DFT results

triclinic C5H6N2S5 (space group P-1) was studied in r2SCAN+D3(BJ)-ATM, where its formation enthalpy equals 0.0 eV/atom.
monoclinic Sn5Ge6C (space group Pm) was studied in r2SCAN, where its formation enthalpy equals 0.3 eV/atom.
Within r2SCAN+D3(BJ), orthorhombic GaAl3P2Sb2 (space group Amm2) is found to have a formation enthalpy of -0.4 eV/atom.
orthorhombic Ag2CdSnSSe3 (space group Amm2) was studied in WC (remark: doubtful: it includes the strain energy of another functional's geometry), where its formation enthalpy equals -0.2 eV/atom.
trigonal Ag3Ga2 (space group P-3m1) was studied in RPA@r2SCAN, where its formation enthalpy equals 0.1 eV/atom.
AuIn2 (space group I4/mcm) was studied in TM, where its formation enthalpy equals -0.2 eV/atom. Experimentally, AuIn2 (Fm-3m) has a formation enthalpy of -18 kcal/mol, or -0.26 eV/atom (298.15 K).
Within PBEsol, TiNiCu4Al2 (space group Pmmm) is found to have a formation enthalpy of -0.2 eV/atom.
Within PBEsol, orthorhombic Cs3ReO4 (space group Imm2) is found to have a formation enthalpy of -1.6 eV/atom.
tetragonal WRu8 (space group I4/mmm) was studied in MACE-MPA-0 (machine-learned potential), where its formation enthalpy equals 0.1 eV/atom.
Ca3MoO6 (space group C2/m) was studied in PBEsol, where its formation enthalpy equals -2.8 eV/atom.
Within HSE06, 1T-PtSe2 (remark: doubtful: it includes the strain energy of another functional's geometry) is found to have a formation enthalpy of -0.5 eV/atom.
trigonal Mo2B (space group P-31m) was studied in GAM, where its formation enthalpy equals -0.1 eV/atom. Experimentally, Mo2B (I4/mcm) has a formation enthalpy of -25.5 kcal/mol (298 K).
tetragonal Cs2CuAuC4 (space group P4/mmm) was studied in BEEF-vdW, where its formation enthalpy equals 0.1 eV/atom.
trigonal RaMgAsH (space group P3m1) was studied in PBEsol, where its formation enthalpy equals -0.8 eV/atom.
rhombohedral Pb3CdS2Se2 (space group R3m) was studied in PBEsol, where its formation enthalpy equals -0.5 eV/atom.
Within rVV10, C6H3I2NSe3 (space group P-1) is found to have a formation enthalpy of 0.2 eV/atom.